Computed values

Calculations on polar orthorhombic (Pca21) ZrO2 with Ge on 6.25% of the cation sites ((111) film at 0% biaxial strain, one quasi-random Zr30Ge2O64 cell, uniform polarization reversal through the tetragonal structure) with PBEsol (remark: the same calculation in r2SCAN+rVV10 missed its lab check; real films switch at far lower fields) yield an intrinsic coercive field for forward switching, from the steepest slope of the energy path of 8.5 MV/cm and a backward-switching intrinsic Ec, from the steepest gradient of the energy–polarization path of 7.2 MV/cm.

Calculations on a Ga atom (bonded to 4 O; 3.38 Å from the defect) at an O vacancy holding one H (charge -1; as H on metal; the missing O was bonded to 2 In, 1 Ga and 1 Zn; nearest metals Zn at 1.9 Å, Ga at 2.0 Å, In at 2.1 Å, In at 2.4 Å and Ga at 3.4 Å) in a-In–Ga–Zn–O with cation ratio In:Ga:Zn = 3:1:2 with HSE06 on r2SCAN geometries (remark: such values missed their lab check; a learned potential made the glass; it may ionize in a larger cell; metals trap two of the electrons, and in HSE06 such forms are almost never as stable as charge +1) yield a ⁷¹Ga quadrupolar coupling constant C_Q of 19.4 MHz.

With r2SCAN-D4//ωB97X-D3(BJ), we obtain for the gas-phase dissociative electron attachment e⁻ + Al(NMe2)3 → Al(NMe2)2⁻ + NMe2 (remark: not checked against measurements) a thermodynamic threshold energy at 0 K of 2.59 eV.

With HSE06 + transition-state theory with r2SCAN prefactors, we obtain for V_O in amorphous Ga-Zn-O (Ga:Zn = 1:1 at. ratio) (S5 (162-atom structural model)) (remark: a learned potential made the glass; not checked against measurements; a lower path may be missing) a log10 D (cm²/s) at 100 °C, q = +2 of -21.9, a log10 D (cm²/s) at 200 °C, q = +2 of -17.7, a log10 D (cm²/s) at 300 °C, q = +2 of -15.0 and a log10 D (cm²/s) at 400 °C, q = +2 of -13.1.

With DD-PBE0 on HSE06 geometries, we obtain for a substitutional Mn impurity in diamond cubic Si (charge -1, spin 2, about Cs symmetry, nucleus: Mn with 4 Si at 2.43 to 2.47 Å, part of the defect and with the most spin) (remark: not checked against measurements; may be spin-contaminated) a ⁵⁵Mn quadrupole coupling constant CQ of 62.0 MHz.

Calculations on the gas-phase reaction AlH3 + H2O → AlH2(OH) + H2 with ωB97M-V//PBE0-D3(BJ) (remark: not checked against measurements) yield a reaction enthalpy at 298 K of -128.1 kJ/mol, a reaction Gibbs free energy at 298 K and 1 bar of -124 kJ/mol, a reaction Gibbs free energy at 500 K and 1 bar of -122 kJ/mol and a reaction Gibbs free energy at 700 K and 1 bar of -122 kJ/mol.

Calculations on antipolar orthorhombic (Pbca) Hf0.5Zr0.5O2 with C on 3.12% of the cation sites (stress-free, one quasi-random Zr16Hf15CO64 cell) with HSE06 on r2SCAN+rVV10 geometries (remark: not checked against measurements) yield a calculated band gap (counting any defect levels) of 5.19 eV.

With r2SCAN+rVV10, we obtain for the reaction OH(surface) + HCl(g) → Cl(surface) + H2O(g) on GaN(0001) having three Ga–OH and one Ga–H2O per four top-layer Ga atoms, with 1.0 Ga–OH per nm² then converted to Ga–Cl (1.05 nm² supercell) (remark: not checked against measurements; the polar slab has an unscreened field; the starting surface has a lower form) an average reaction energy from zero to this coverage of -0.66 eV.